First-principles data

With r²SCAN, we obtain for IrPtZn2 in P4/mmm a volume of 13.8 Å³ per atom. With r²SCAN, we obtain for orthorhombic Ir₃Co₇ in Amm2 a largest atomic moment of 2.09 μB, a magnetisation of 1.45 T, a size of the spin polarisation at Fermi level of 50 % and a lead of parallel spins over the best other order of 12 meV per magnetic atom. With r²SCAN, we obtain for a (001) slab of orthorhombic MnCuS₂ in Pna2₁ a surface energy of 0.55 J/m². With r²SCAN, we obtain for tetragonal Ta₈CsSi₂Te₈ in P422 a volume of 28.4 Å³ per atom. With HSE06, we obtain for triclinic Al₇GaSc₄Lu₄O₂₄ in P1̄ a computed band gap of 6.81 eV. With r²SCAN, we obtain for trigonal NiMg₃Li₂ in P3̄m1 a volume of 16.9 Å³ per atom. Calculations on tetragonal TcZr₃Ba₂₄O₃₁Cl in P4mm with r²SCAN yield a shear modulus of 37 GPa and a Young's modulus of 96 GPa. Calculations on orthorhombic TmLaP₂S₂ in Pnma with r²SCAN+rVV10 yield an energy of formation of -1.86 eV per atom. Calculations on orthorhombic Ba(N₃)₂ (barium azide) in Fddd with HSE06 yield a computed band gap of 4.95 eV. With r²SCAN, we obtain for V5S8 in C2/m a shear modulus of 37 GPa and a Young's modulus of 90 GPa. With HSE06, we obtain for monoclinic Nb₆Ta₃CuBa₆Rb₂O₃₀ in P2/m a computed band gap of 2.36 eV. With HSE06, we obtain for triclinic NaKSbAsF₁₀ in P1 a computed band gap of 4.74 eV. With r²SCAN, we obtain for triclinic Ac₅Sb₄F₃ in P1̄ a volume of 31.4 Å³ per atom. Calculations on orthorhombic PdBa₂O₃ in Immm with r²SCAN+rVV10 yield a net moment of 0.00 μB per atom. Calculations on monoclinic HfHgCuNaO₄ in P2/m with HSE06 yield a computed least direct gap of 3.25 eV and a density of 7.42 g/cm³. With r²SCAN, we obtain for tetragonal W₂TaSi in P4/nmm a density of 15.39 g/cm³, an energy above competing phases of 183 meV/atom, a cohesive energy of 7.29 eV/atom and a states at Fermi level of 0.36 per eV per atom. With r²SCAN, we obtain for tetragonal Sn₅Ru₈Ta₃ in P4/mmm a volume of 16.2 Å³ per atom. Calculations on a (001) slab of tetragonal BiPd in P4/nmm with optB86b-vdW yield a work function of 4.08 eV. Calculations on a (235̄0) slab of hexagonal AcI₃ (actinium iodide) in P6₃/m with r²SCAN+rVV10 yield a surface energy of 0.20 J/m². With r²SCAN+U, we obtain for triclinic Ti₇Mg₃NaSiO₁₆ in P1 a bulk modulus of 157 GPa. With r²SCAN, we obtain for monoclinic ThCu₂Sr₂S₅ in C2/m a shear modulus of 27 GPa and a Young's modulus of 69 GPa. Calculations on the (111) surface of K3NaO in Pm-3m with r²SCAN yield a surface energy of 0.02 J/m². Calculations on triclinic BeFe₁₅Mn₄₀ in P1 with r²SCAN yield a net moment of 0.00 μB per atom. Calculations on La2CuScO6 in P21/c with r²SCAN yield a computed band gap of 1.42 eV.